Calculated properties

Formula, Space group, System, measured, Theory, Calculated Eg (direct) [eV]
SnSi2O6, C222, -0.8% biaxial strain in the (001) plane, -, HSE06@PBE, 5.131
SbRb3, Fm-3m, lattice fixed to that of SbK3, "unstrained SbRb3 (β, Fm-3m): band gap 1.0 eV", HSE06@PBE, 1.850